Computed values

| Crystal | Case | Method | Shortest nonbonded distance from I of the adsorbed species to O of the substrate surface [Å] | Largest-magnitude change in I-Si bond length on adsorption (signed) [Å] | Largest-magnitude change in Si-H bond length on adsorption (signed) [Å] |
|---|---|---|---|---|---|
| SiH2I2 adsorbed on α-quartz SiO2(0001) with 9.7 geminal silanols per nm² | coverage 0.70 per nm², intact | r²SCAN+rVV10 | 3.62 | 0.011 | 0.000 |